First-principles data

formula	space group	case	method	remark	result
amorphous HfO2 with 6.7 F per nm²	-	surface Hf atom (bonded to 5 O and F, and to N of the adsorbate; 3.4 Å below the adsorbate-free surface's top heavy atom) beside intact adsorbed NF3, coverage 0.84 per nm²	r2SCAN on r2SCAN+rVV10 geometries	one small patch, and a learned potential made the glass; the surface is metastable, as it has a lower form; at best metastable, as a reacted form is lower	Bader atomic charge q(Hf) in the electronic ground state 2.63 e; Bader charge on Hf in the core-hole state, including the charge of the hole 2.77 e
interstitial H near the interface of HfO2 on Ge(001)	-	1.2 Å into the Ge from interface 2, the lower (001) face of Ge against HfO2, bonded to 1 O at charge +1, bonded to 1 O at charge -1, Fermi level at the VBM of Ge, against H2 molecules	HSE06	one site in one model; its depth differs with its charge; not checked against measurements	formation energy, charge state +1 -0.23 eV
an O vacancy near the interface of HfSiO4 on Si(001)	-	2.7 Å into the amorphous HfSiO4 from interface 1, the upper (001) face of Si against HfSiO4, total charge 0, reaction: the O vacancy + H2 → 2 H on its cations	RPBE + transition-state theory with a kT/h prefactor	one path at one site in one model; the end differs between HSE06 and r2SCAN; not checked against measurements	log10 k_−1 (k_−1 in s⁻¹, reverse step, ZPE-corrected) at 125 °C 1.7; log10 k_−1 (k_−1 in s⁻¹, reverse step, ZPE-corrected) at 400 °C 6.5
t-phase (P42/nmc) ZrO2 with an uncompensated O-vacancy concentration of 1.56% of O sites	-	clamping: polar-phase (111) plane at -2% biaxial strain, orientation: lowest in energy for this phase, cell: Zr32O63	LDA	the same calculation in r2SCAN+rVV10 missed its lab check	energy difference from the polar Pca2_1 film, E − E_film(Pca2_1) -11.7 meV per formula unit
MoO2Cl2* → MoO2Cl* + Cl* on Mo(321) precovered with 12.6 NH/nm²	-	supercell area of 1.11 nm²	RPBE//rev-vdW-DF2	the saddle has no imaginary mode on a rigid slab; the top lies below the separated reactants or products	transition-state energy relative to the gas-phase reactant -1.81 eV
bare TiN(100) surface	-	surface Ti atom (bonded to 5 N, and to N of the adsorbate; 0.4 Å above the adsorbate-free surface's top heavy atom) beside intact adsorbed NH, θ = 0.86 nm⁻²	RPBE ΔSCF on r2SCAN+rVV10 geometries	its lab check passed, but had no case like this; its calibration, in a metal, may not carry over; a bond of the surface opens	Ti 2p3/2 binding energy (referenced to the Fermi level, calibrated to one measured line) 455.03 eV
adsorbed Ti(CH3)Cl3 splitting into adsorbed TiCl3 and adsorbed CH3 on the Al-terminated (110) facet of Al3Ti, precovered with 7.1 CH3 nm⁻²	-	supercell area of 1.4 nm²	r2SCAN+rVV10//rev-vdW-DF2	the same calculation in rev-vdW-DF2 missed its lab check on clean surfaces' barriers; an adsorbed state may be short-lived; the layer has a lower arrangement that the search missed; the saddle has no imaginary mode on a rigid slab; the program warned about an electronic state; the search may have missed a lower arrangement of the layer; the layer is metastable; a lower path may have been missed	E_a from the adsorbed reactant 1.22 eV
SiC (4H polytype, (0001) surface, each top Si singly H-terminated)	-	etch step (*C)3Si(OH) + H2O(g) → (*C)2Si(OH)2 + *CH (H2O breaking the Si-C back bond), cell area 0.98 nm²	r2SCAN+rVV10	on the hexagonally stacked one of this polytype's two terraces	calculated HOMO–LUMO gap of the thin slab before the step, including surface states 2.82 eV; calculated E_gap (thin slab, incl. surface states, TS) 2.78 eV; calculated bandgap of the thin slab with surface states in the adsorbed-product configuration 2.78 eV
amorphous In-Ga-Zn oxide (In:Ga:Zn = 2:3:1)	-	Ga atom (bonded to 4 O; to 5 O without the defect; 2.50 Å from the defect) at an O vacancy (charge +2; the missing O was bonded to 1 In and 2 Ga; nearest metals In at 1.9 Å, Ga at 2.5 Å, Ga at 2.6 Å, Ga at 3.0 Å and Ga at 3.3 Å)	r2SCAN	not checked against measurements; a learned potential made the glass; without the cell's charged background, about 0.2 eV higher per unit of positive charge; with the core hole its sign may differ	initial-state ΔBE(Ga 1s) vs. the Ga mean in the defect-free film 0.18 eV; Ga 1s BE shift (initial state only, same atom, defective minus pristine) 0.07 eV
monoclinic WO3 (tungsten oxide)	P21/c	Sr_W center, at the chemical-potential limit giving the lowest formation energy, Δμ(Sr) = -6.95 eV, Δμ(W) = -5.96 eV (elemental references)	r2SCAN with HSE06 band edges	not converged with the cell's size; not checked against measurements	E_form at the VBM (q = +4) 2.86 eV; E_form at the VBM (q = +3) 3.84 eV; E_form at the VBM (q = +2) 4.57 eV; E_form at the VBM (q = +1) 6.46 eV; E_form at the VBM (q = 0) 7.31 eV; E_form at the VBM (q = -1) 9.70 eV
oxygen vacancy near the a-Y2O3/a-SiO2 interface	-	d = 1.3 Å from interface 1 into a-Y2O3, local coordination 4 × Y	HISS	one site in one model; not converged with the cell's size; a lower structure may be missing; the same calculation in HSE06 missed its lab check	thermodynamic charge-state transition energy (+2/+1) measured from the valence band top of amorphous Y2O3 4.26 eV
(CH3)2NNH2* → N(CH3)2* + NH2* on NH/Ir(111) (NH precoverage = 7.8 nm⁻²)	-	supercell area of 1.03 nm²	r2SCAN+rVV10//rev-vdW-DF2	the same calculation in rev-vdW-DF2 missed its lab check on clean surfaces' barriers; the layer has a lower arrangement that the search missed; it binds differently on the clean surface	ΔE_TS relative to the clean surface (gas-phase reference for both) 1.54 eV
amorphous GaZnO_x (Ga/Zn = 1/1)	-	O atom (bonded to 1 Ga and 2 Zn; 2.83 Å from the defect) at an O vacancy holding one H (charge +1; as H on metal; the missing O was bonded to 3 Ga; nearest metals Ga at 1.9 Å, Ga at 2.4 Å, Ga at 2.8 Å, Zn at 2.9 Å and Zn at 3.4 Å)	r2SCAN	such values missed their lab check; a learned potential made the glass	¹⁷O quadrupolar coupling constant C_Q 4.67 MHz; electric-field-gradient (EFG) asymmetry η 0.70
amorphous oxide with a metal composition of In:Ga:Zn = 4:2:3	-	O atom (bonded to 3 In; to 3 In and 1 Zn without the defect; 2.54 Å from the defect) at an O vacancy with one H 2.2 Å away (charge -1; as H on metal; the missing O was bonded to 1 In, 1 Ga and 2 Zn; the metals nearest to the vacant site are Zn at 1.4 Å, Ga at 1.5 Å, Zn at 2.0 Å, In at 2.4 Å and Zn at 3.4 Å)	HSE06 on r2SCAN geometries	such values missed their lab check; a learned potential made the glass; it may ionize in a larger cell; metals trap two of the electrons, and in HSE06 such forms are almost never as stable as charge +1	¹⁷O quadrupolar coupling constant C_Q 4.13 MHz
amorphous Ga-Zn oxide (Ga:Zn = 1:5)	-	Zn atom (bonded to 4 O; 3.25 Å from the defect) at an O vacancy (charge 0; the missing O was bonded to 4 Zn; nearest metals Zn at 1.5 Å, Zn at 1.8 Å, Zn at 1.9 Å, Zn at 2.5 Å and Zn at 3.3 Å)	r2SCAN	not checked against measurements; a learned potential made the glass; with the core hole its sign may differ	initial-state ΔBE(Zn 1s) vs. the Zn mean in the defect-free film 0.29 eV; Zn 1s BE shift (initial state only, same atom, defective minus pristine) 0.21 eV
protonolysis reaction MoI4(g) + HCl(g) → MoClI3(g) + HI(g)	-	-	ωB97M-V//ωB97X-D3(BJ)	-	Eckart transmission coefficient for the highest-energy transition state at 100 °C 1.1; Eckart transmission coefficient for the highest-energy transition state at 200 °C 1; Eckart transmission coefficient for the highest-energy transition state at 300 °C 1; Eckart transmission coefficient for the highest-energy transition state at 400 °C 1
Cu diffusion along the Σ9 (221)[1-10] STGB in fcc Rh	-	-	RPBE	the same calculation in r2SCAN missed its lab check	energy of substitutional Cu above the most favourable Cu configuration there 0.00 eV; energy of substitutional Cu paired with an Rh-site vacancy, relative to the lowest-energy Cu state there 1.13 eV; energy of the Cu interstitial/interstitialcy relative to the lowest-energy Cu configuration there 0.97 eV
tetragonal CuAl2 intermetallic	I4/mcm	unsupported (110) film with a thickness of 3.11 nm, made, 29 atomic planes, both surfaces truncated at the Al plane 1.35 Å above the next Al plane, ordered array of 4.9 F adatoms per nm² on the upper surface, current in the [1-1-1] direction at 300 K	r2SCAN	not checked against measurements	ballistic conductance per unit width at E − E_F = -0.2 eV 25.3 G₀/nm; ballistic conductance per unit width at E − E_F = -0.1 eV 26.3 G₀/nm; ballistic conductance per unit width at E − E_F = +0.1 eV 27.5 G₀/nm; ballistic conductance per unit width at E − E_F = +0.2 eV 26.7 G₀/nm
polar orthorhombic HfO2 (space group Pca2_1) with 3.12% of the cations replaced by Sc and 3.12% by P	-	zero stress, one Hf30ScPO64 special quasirandom structure (SQS)	PBEsol	not checked against measurements	calculated energy gap (counting any defect levels) 4.16 eV
amorphous InGaO_x (In/Ga = 1/2)	-	O atom (neighbours Ga at 1.83 Å (which has 4 O), Ga at 1.85 Å (4 O), In at 2.09 Å (6 O); 3.5 Å from the defect) at an O vacancy (charge +2; the missing O was bonded to 1 In and 2 Ga; nearest metals In at 2.4 Å, Ga at 2.5 Å, Ga at 2.6 Å, Ga at 2.8 Å and Ga at 3.2 Å), broadened by 1 eV, energy scale aligned to the experimental peak of ZnO	r2SCAN with half a core hole	not checked against measurements; a learned potential made the glass; includes a lasting rearrangement of the glass	σ_peak (O K-edge absorption, 1st of 3 peaks) 0.91 Mb; oxygen K-edge photoabsorption cross section at peak 2 of 3 1.40 Mb; oxygen K-edge X-ray absorption cross section at peak 3 of 3 0.47 Mb
GaP (gallium phosphide)	-	Au_Ga center, charge -1, spin 1/2, about Cs symmetry, nucleus: P with 4 Ga at 2.36 to 2.38 Å, 3.85 Å from the atom with the most spin, mean of 2 alike	DD-PBE0 on HSE06 geometries	the isotropic part lacks core polarization	isotropic ³¹P hyperfine coupling constant 34.4 MHz; ³¹P anisotropic hyperfine coupling constant b (A∥ = a + 2b) 13.2 MHz
bare Ni(111)	-	Ti atom (in C6H18N3Ti; bonded to 3 N, and to 2 Ni of the surface) of the adsorbed product of the step Ti(NMe2)4 → Ti(NMe2)3* + NMe2*, coverage 1.20 per nm²	PBEsol ΔSCF on r2SCAN+rVV10 geometries	not checked against measurements; the product may have lower forms; less sure for a transition metal in a compound	core-level Ti 2p3/2 binding-energy shift (relative to Ti bonded to 4 N in gaseous Ti(NMe2)4, after adding the adsorbate-free surface's work function) -0.13 eV
clean GaAs(001)-β2(2×4)	-	reaction 2 Sb (top layer) → Sb2(g) + a dimer vacancy (desorption of a group V dimer) at the two atoms of one dimer (bare Sb and bare Sb), the dimer is a top one, 2.55 nm² cell	HSE06-D3(BJ)//r2SCAN+rVV10	not checked against measurements	reaction energy to the separated products 4.37 eV
amorphous Al2O3 surface with OH at an areal density of 7.2 nm⁻²	-	C atom (in a molecule with no bond to the surface; bonded to O and W; one of 6 alike) of intact adsorbed W(CO)6, θ = 0.90 nm⁻²	r2SCAN on r2SCAN+rVV10 geometries	one small patch, and a learned potential made the glass; the surface is metastable, as it has a lower form; a bond of the surface opens	Bader atomic charge q(C) in the electronic ground state 0.88 e; Bader charge on C in the core-hole state, including the charge of the hole 0.33 e; adsorbate's uptake of Bader electrons in response to core ionisation (overstates the charge transfer) 0.06; range of initial-state C 1s core-level shifts among like atoms (max − min) 0.17 eV
α-quartz SiO2	-	(S_O–Sn_Si) defect complex, charge +3, spin 1/2, about C1 symmetry, nucleus: O with 1 S at 1.55 Å and 1 Si at 1.75 Å, 1.55 Å from the atom with the most spin	PBEsol on HSE06 geometries	-	isotropic ¹⁷O hyperfine constant A_iso -7.63 MHz; ¹⁷O dipolar hyperfine coupling T (A∥ = a_iso + 2T) -25.5 MHz; ¹⁷O nuclear quadrupole coupling e²Qq/h -7.59 MHz; integrated spin magnetization in the atom's Voronoi volume 0.148 electrons
interstitial carbon near the 4H-SiC(11-20)/SiO2 interface	-	4H-SiC side of interface 2, 0.7 Å deep, C_1Si_3 in the +2 state, C_1Si_3 in the -2 state	HSE06	one site in one model; its depth differs with its charge; this method missed its lab check	isotropic C-13 hyperfine coupling of the atom with the largest spin density, charge state +1 86.9 MHz
ordered Hf0.5Zr0.5O2	Pc	(Al_Hf–H_i) defect complex, polar orthorhombic phase, Hf and Zr in alternate (001) planes, charge -1, spin 1/2, about C1 symmetry, nucleus: O with 2 Hf at 2.13 to 2.26 Å and 2 Zr at 2.15 to 2.21 Å, 2.21 Å from the atom with the most spin	HSE06	this charge is never the stable one	¹⁷O A-tensor eigenvalue of smallest magnitude -1.03 MHz; intermediate-magnitude principal value of the ¹⁷O hyperfine tensor -1.77 MHz; ¹⁷O HFC principal value A_ii (greatest in magnitude) -16.9 MHz; core spin-polarisation contribution to A_iso(¹⁷O) 2.96 MHz
the third transition state in the aqueous cleavage of the Al-As bond of Al(OH)2(H2O)-AsH2 (a cluster model of AlAs) by H3PO4	-	3 further explicit waters, etchant at 1 mol/L, a path on which the metal first binds the new group; at this point: H transfer	ωB97M-V/SMD//B3LYP-D4	-	Al–As(leaving group) Wiberg bond index 0.66; IAO atomic charge at the Al centre 1.33 e; IAO charge q(As) of the leaving atom -0.05 e
otherwise H-terminated Si(110)	-	band of the Si-H stretch of SiH bonded to Ge and two Si (one mode per cell) at the reacting site after the step PH3(g) → PH2* + H* (at two bonded surface atoms (bare Ge and bare Ge)), 1.3 nm² surface cell	r2SCAN+rVV10	the product may have lower forms	harmonic frequency ω 2147 cm-1; anharmonic frequency (Morse estimate) 2066 cm-1; harmonic frequency with H replaced by D 1544 cm-1
hexagonal Zr	P63/mmc	Sn substituting for Zr at an ⟨a⟩-type edge dislocation on the prismatic plane, b = 1/3⟨11-20⟩, ξ ∥ [0001], gliding on (1-100), periodic images of the defect 10.2 Å apart along the line	r2SCAN on PBEsol geometries	this method missed its lab check in other metals	E_b to the dislocation, positive if attractive 0.37 eV
amorphous oxide with a metal composition of In:Ga:Zn = 2:1:3	-	without defects	r2SCAN	such values missed their lab check; a learned potential made the glass	maximum mean magnitude of the ⁶⁷Zn nuclear quadrupole coupling constant C_Q over 7 quenched samples 23.1 MHz; 1σ configurational spread of the mean ⁶⁷Zn quadrupole coupling magnitude C_Q among 7 quenched configurations 1.6 MHz; gallium-71 mean absolute C_Q (average of 7 quenched samples) 15.0 MHz; average magnitude of the ⁷¹Ga quadrupole coupling constant C_Q, minimum of 7 quenched samples 13.6 MHz; mean size of the quadrupole coupling C_Q of ⁷¹Ga, highest of 7 quenched samples 16.7 MHz; 1σ sample-to-sample spread in the mean absolute ⁷¹Ga quadrupolar coupling constant C_Q across 7 quenched samples 1.1 MHz
single V adatom on uncoated TaC(100)	-	-	r2SCAN+rVV10	this method missed its lab check on barriers	ΔE_hop, easy direction 0.271 eV